formula  system  method  remark  ⁷¹Ga quadrupolar coupling constant C_Q [MHz]
amorphous InGaZnO4 quenched at 3 K/ps  Ga atom (bonded to 5 O at 1.87 to 2.05 Å), undefected host, quenched structure no. 8  LAK on r²SCAN geometries  such values missed their lab check; a learned potential made the glass  10.5